[HSE06] BaAuIn3 [I4mm], (100) facet, 9.5 Å film: theoretical bandgap = 0.00 eV